rubidium lithium cobalt fluoride Rb₂LiCoF₆ (R3̄m) | r2SCAN0 | band gap by r2SCAN0 5.21 eV
rubidium cobalt fluoride Rb₃Co₃F₁₄ (P1̄) | r2SCAN0 | band gap by r2SCAN0 5.32 eV